Calculated properties

## tetragonal ZrTiSn in P4/nmm, tetragonal, Na_Zr center, 1 in 8
r²SCAN results
lattice parameter a: 4.079 Å
lattice parameter c: 7.665 Å
mean dopant-site bond length (CN = 5): 2.971 Å
volume change per atom: 1.394 %

## BaCd, (110) slab, about 9 Å thick, with Sr for the outermost Ba
HSE results
work function: 2.8 eV